According to DFT (r2SCAN), Al6Ti2Ta in C222 (external pressure of 5 GPa) has a near-Fermi-level density of states (DOS, window half-width ≈ 0.2 eV) of 0.991 states/eV per atom.

At the AM05 level, MgSiPAs in R3m (-3% biaxial strain in the (0001) plane) shows a near-Fermi-level density of states (DOS, window half-width ≈ 0.2 eV) of 0.400 states/eV per atom and an average band velocity magnitude at E_F of 4.054 10⁵ m/s.

At the DFT (r2SCAN) level, NbTaN2 in I41/amd shows a near-Fermi-level density of states (DOS, window half-width ≈ 0.2 eV) of 0.409 states/eV per atom.

At the DFT (PBE) level, Ti2IrPtSi4 in Pm (+1.5% biaxial strain in the (100) plane) shows a near-Fermi-level density of states (DOS, window half-width ≈ 0.2 eV) of 0.469 states/eV per atom.

At the LAK level, VTi4CN4 in R3m shows a near-Fermi-level density of states (DOS, window half-width ≈ 0.2 eV) of 0.457 states/eV per atom.

At the DFT (PBE) level, GaZnHgP2 in P2/m (in the HgZnGaAs2 lattice) shows a near-Fermi-level density of states (DOS, window half-width ≈ 0.2 eV) of 0.388 states/eV per atom.

According to DFT (PBEsol), rutile tantalum dioxide (+2.25% shear deformation between [001] and [100]) has a near-Fermi-level density of states (DOS, window half-width ≈ 0.2 eV) of 0.396 states/eV per atom, a strain-induced change in total energy of 1.901 meV atom⁻¹ and a shearing stress (τ) of 2.292 GPa.

According to DFT (PBEsol), CuMnO2 in C2/m (remark: not the ground state; doubtful) has a near-Fermi-level density of states (DOS, window half-width ≈ 0.2 eV) of 0.109 states/eV per atom and a spin polarization near the Fermi level of 38.86 %.

At the DFT (PBEsol) level, PbSiBi2 in R3m shows a near-Fermi-level density of states (DOS, window half-width ≈ 0.2 eV) of 0.418 states/eV per atom.

According to DFT (PBEsol), PbGe in F-43m (-0.8% uniaxial strain along [111]) has a near-Fermi-level density of states (DOS, window half-width ≈ 0.2 eV) of 0.161 states/eV per atom, an average band velocity magnitude at E_F of 8.194 10⁵ m/s, a strain-induced change in total energy of 0.494 meV atom⁻¹ and a uniaxial stress σ (positive in tension) of -0.594 GPa.

At the r2SCAN+SOC level, NbTaC2 in P-6m2 ((0001) plane strained biaxially by -0.8%) shows a near-Fermi-level density of states (DOS, window half-width ≈ 0.2 eV) of 0.769 states/eV per atom, an average band velocity magnitude at E_F of 3.468 10⁵ m/s, a strain-induced change in total energy of 3.035 meV atom⁻¹ and a mean in-plane stress σ_∥ (positive = tensile) of -5.329 GPa.

At the DFT (PBEsol) level, BiNiSrBaO6 in F-43m (remark: doubtful) shows a near-Fermi-level density of states (DOS, window half-width ≈ 0.2 eV) of 0.298 states/eV per atom.

According to DFT-LDA, BiNi2Br in P-6m2 (external pressure of 10 GPa) has a near-Fermi-level density of states (DOS, window half-width ≈ 0.2 eV) of 0.386 states/eV per atom and an average band velocity magnitude at E_F of 5.118 10⁵ m/s.

According to vdW-DF-cx, SnNbS2Se2 in P3m1 (+1.6% biaxial (0001) strain at constant perpendicular cell length) has a near-Fermi-level density of states (DOS, window half-width ≈ 0.2 eV) of 0.457 states/eV per atom.

According to DFT (PBEsol), CoRhAl2 in P4/mmm (on the lattice of RuRhAl2) has a near-Fermi-level density of states (DOS, window half-width ≈ 0.2 eV) of 0.406 states/eV per atom, an average band velocity magnitude at E_F of 3.486 10⁵ m/s, a highest spin moment of any atom of 0.000 Bohr magnetons, a polarization-averaged intraband plasma energy of 4.102 eV, an ab-plane unscreened plasma frequency of 4.093 eV and an intraband plasma frequency ω_p (E ∥ c) of 4.118 eV.

At the DFT (PBEsol) level, half-Heusler BiCuMg shows a near-Fermi-level density of states (DOS, window half-width ≈ 0.2 eV) of 0.195 states/eV per atom and an average band velocity magnitude at E_F of 7.727 10⁵ m/s.

According to optB88-vdW, 1T-niobium diselenide ((0001) plane strained biaxially by -3%) has a near-Fermi-level density of states (DOS, window half-width ≈ 0.2 eV) of 0.558 states/eV per atom, an average band velocity magnitude at E_F of 5.037 10⁵ m/s, a strain-induced change in total energy of 20.18 meV atom⁻¹ and a mean in-plane stress σ_∥ (positive = tensile) of -5.092 GPa.

At the DFT (r2SCAN) level, TaLaZn2N4 in I-4m2 shows a near-Fermi-level density of states (DOS, window half-width ≈ 0.2 eV) of 0.013 states/eV per atom.

At the DFT (PBEsol) level, Mg2CeLa in Fm-3m (+0.5% biaxial strain in the (001) plane) (remark: doubtful) shows a near-Fermi-level density of states (DOS, window half-width ≈ 0.2 eV) of 2.622 states/eV per atom and a spin polarization near the Fermi level of 58.58 %.

According to DFT-LDA, Au3Zn3Ga2 in Amm2 (remark: doubtful) has a near-Fermi-level density of states (DOS, window half-width ≈ 0.2 eV) of 0.215 states/eV per atom.

According to revPBE, B2 AlSc in Pm-3m ((001) plane strained biaxially by +2.4%) has a near-Fermi-level density of states (DOS, window half-width ≈ 0.2 eV) of 0.416 states/eV per atom and an average band velocity magnitude at E_F of 4.490 10⁵ m/s.

According to LAK, AuHfTeSe in R3m (external pressure of 8 GPa) has a near-Fermi-level density of states (DOS, window half-width ≈ 0.2 eV) of 0.527 states/eV per atom and an average band velocity magnitude at E_F of 5.532 10⁵ m/s.

At the DFT (PBE) level, fluorite-type cobalt disilicide (external pressure of 3 GPa) shows a near-Fermi-level density of states (DOS, window half-width ≈ 0.2 eV) of 0.346 states/eV per atom and an average band velocity magnitude at E_F of 7.420 10⁵ m/s.

According to DFT (PBE), Ni3CoGe4 in Pm ((001) plane strained biaxially by -1.2%) has a near-Fermi-level density of states (DOS, window half-width ≈ 0.2 eV) of 0.323 states/eV per atom.

At the DFT (r2SCAN) level, a two-dimensional crystal of TaMoS4 shows a near-Fermi-level density of states (DOS, window half-width ≈ 0.2 eV) of 0.402 states/eV per atom.

According to WC, AlAg2Sc in Fm-3m has a near-Fermi-level density of states (DOS, window half-width ≈ 0.2 eV) of 0.394 states/eV per atom and an average band velocity magnitude at E_F of 6.123 10⁵ m/s.

According to DFT (r2SCAN), Pt4LaGd in F-43m (remark: doubtful) has a near-Fermi-level density of states (DOS, window half-width ≈ 0.2 eV) of 0.322 states/eV per atom and a spin polarization near the Fermi level of -4.79 %.

At the DFT (r2SCAN) level, CoRuTaTi in Pmmm shows a near-Fermi-level density of states (DOS, window half-width ≈ 0.2 eV) of 0.452 states/eV per atom, an average band velocity magnitude at E_F of 4.393 10⁵ m/s, a spin polarization near the Fermi level of 50.62 % and a highest spin moment of any atom of 1.576 Bohr magnetons.

According to DFT (PBEsol), a two-dimensional crystal of PdTa2Se6 has a near-Fermi-level density of states (DOS, window half-width ≈ 0.2 eV) of 0.169 states/eV per atom.

According to vdW-DF-cx, CrMoW2N4 in P-3m1 (uniaxial strain ε = -1% along [0001]) (remark: doubtful: the average over energy may be far from the value at the Fermi level itself, and can even change the other way) has a near-Fermi-level density of states (DOS, window half-width ≈ 0.2 eV) of 0.460 states/eV per atom.

According to DFT (PBE), Mn2SeTe in P3m1 (remark: not the ground state; doubtful) has a near-Fermi-level density of states (DOS, window half-width ≈ 0.2 eV) of 0.246 states/eV per atom and a spin polarization near the Fermi level of -37.53 %.

According to PBE+D3(BJ), strontium subnitride (Sr2N) in R-3m (in the Ba2N lattice) has a near-Fermi-level density of states (DOS, window half-width ≈ 0.2 eV) of 0.328 states/eV per atom and an average band velocity magnitude at E_F of 4.737 10⁵ m/s.